Simulation summary

At the DFT-HSE06 level, CuPt2Y(100) surface (I4/mmm) (slab thickness = 8.2 Å) (remark: doubtful: it includes the strain energy of another functional's geometry) shows an E_surf of 1.6 J/m^2.
According to r2SCAN+rVV10+SOC, ordered Mg0.5Hg0.5Te(100) surface (Pmn21) (slab thickness = 9.2 Å) (remark: doubtful: it includes the strain energy of another functional's geometry) has an E_surf of 0.4 J/m^2.
At the DFT-r2SCAN level, the (11-20) surface of Eu2H3Br (P-3m1) (4.0 Å film) (remark: doubtful: it includes the strain energy of another functional's geometry) shows an E_surf of 0.6 J/m^2.
At the PET-OMat-S (machine-learned potential) level, the (100) surface of RhPd4Ni4 (I4/mmm) (7.9 Å film) shows an E_surf of 1.8 J/m^2.
At the DFT-PBEsol level, CaF2-type uranium dinitride(111) surface (slab thickness = 9.0 Å) shows an E_surf of 1.2 J/m^2.
According to vdW-DF-C09, CoFe2Mn(11-20) surface (P-6m2) (slab thickness = 6.1 Å) (remark: doubtful: it includes the strain energy of another functional's geometry) has an E_surf of 3.8 J/m^2.
According to DFT-r2SCAN, GaInYLa(110) surface (F-43m) (slab thickness = 7.9 Å) has an E_surf of 1.0 J/m^2.
At the DFT-PBEsol level, AlCuNi2(100) surface (I4/mmm) (slab thickness = 9.3 Å) shows an E_surf of 2.3 J/m^2.
At the DFT-HSE06 level, CuPt5W4(101) surface (P4/mmm) (slab thickness = 10.8 Å) (remark: doubtful: it includes the strain energy of another functional's geometry) shows an E_surf of 2.7 J/m^2.
According to DFT-HSE06, Cs3H2F(110) surface (I4/mmm) (slab thickness = 12.2 Å) has an E_surf of 0.1 J/m^2.
According to r2SCAN-L, AlIn2Sb3(010) surface (Pmmn) (slab thickness = 11.7 Å) (remark: doubtful: it includes the strain energy of another functional's geometry) has an E_surf of 0.3 J/m^2.
According to DFT-HSE06, Cu2V(10-10) surface (P6/mmm) (slab thickness = 10.7 Å) (remark: doubtful: it includes the strain energy of another functional's geometry) has an E_surf of 2.4 J/m^2.
At the MACE-MPA-0 (machine-learned potential) level, Mo4Zr(100) surface (I4/m) (slab thickness = 7.2 Å) shows an E_surf of 2.5 J/m^2.
At the PET-MAD-S 1.6 (machine-learned potential) level, the (110) surface of Nb3Ag2 (I4/mmm) (7.1 Å film) shows an E_surf of 1.8 J/m^2.
According to PET-OMat-S (machine-learned potential), the (001) surface of Hf3CoGa3 (C2/m) (12.4 Å film) has an E_surf of 1.8 J/m^2.
According to SOGGA, SnMgK2Te4(100) surface (I-42m) (slab thickness = 4.3 Å) has an E_surf of 0.2 J/m^2.
According to optB88-vdW, Ta2TiSi2(100) surface (P4/mbm) (slab thickness = 9.9 Å) (remark: doubtful: it includes the strain energy of another functional's geometry) has an E_surf of 2.9 J/m^2.
At the DFT-HSE06 level, RuSc6P2(10-10) surface (P-62m) (slab thickness = 12.4 Å) (remark: doubtful: it includes the strain energy of another functional's geometry) shows an E_surf of 0.8 J/m^2.
At the DFT-HSE06 level, the (110) surface of Zr3ZnN (Cmcm) (9.5 Å film) (remark: doubtful: it includes the strain energy of another functional's geometry) shows an E_surf of 2.2 J/m^2.
According to DFT (LDA), Sn3InIr2Ca2(010) surface (Cm) (slab thickness = 8.7 Å) (remark: doubtful: it includes the strain energy of another functional's geometry) has an E_surf of 1.4 J/m^2.
At the DFT-HSE06 level, SnPo(110) surface (F-43m) (slab thickness = 7.6 Å) (remark: doubtful: it includes the strain energy of another functional's geometry) shows an E_surf of 0.1 J/m^2.
According to DFT (LDA), Al4N2PAs(11-20) surface (P3m1) (slab thickness = 7.0 Å) (remark: doubtful: it includes the strain energy of another functional's geometry) has an E_surf of 0.5 J/m^2.
According to DFT-HSE06, zinc metatitanate(110) surface (Cmc21) (slab thickness = 11.8 Å) has an E_surf of 1.0 J/m^2.
According to DFT-r2SCAN, the (10-10) surface of Sc3RuAl3Sn2 (P-62m) (12.0 Å film) has an E_surf of 1.2 J/m^2.
According to MACE-MPA-0 (machine-learned potential), BiMnSe2Br(001) surface (Pnma) (slab thickness = 12.7 Å) (remark: not the ground state) has an E_surf of 0.2 J/m^2.
At the DFT-PBEsol level, the (100) surface of SrMgZnGe2 (I-4m2) (8.8 Å film) shows an E_surf of 0.9 J/m^2.
At the DFT-HSE06 level, clinopyroxene ZnCaGe2O6(001) surface (C2/c) (slab thickness = 10.5 Å) shows an E_surf of 0.8 J/m^2.
At the DFT-PBEsol level, ordered Sn0.5Ge0.5O2(100) surface (Pmmm) (slab thickness = 7.6 Å) shows an E_surf of 1.9 J/m^2.
At the DFT (LDA) level, Zn5S2SeTe2(11-20) surface (R3m) (slab thickness = 8.1 Å) (remark: doubtful: it includes the strain energy of another functional's geometry) shows an E_surf of 0.4 J/m^2.
At the rev-vdW-DF2 level, TaBa2N3(001) surface (C2/c) (slab thickness = 6.6 Å) (remark: doubtful: it includes the strain energy of another functional's geometry) shows an E_surf of 0.9 J/m^2.
According to BLYP, the (101) surface of Sc5IrZn4 (P4/mmm) (12.8 Å film) (remark: doubtful: it includes the strain energy of another functional's geometry) has an E_surf of 1.4 J/m^2.
According to optB86b-vdW, L21 AlNi2Sc(110) surface (slab thickness = 8.5 Å) (remark: doubtful: it includes the strain energy of another functional's geometry) has an E_surf of 1.7 J/m^2.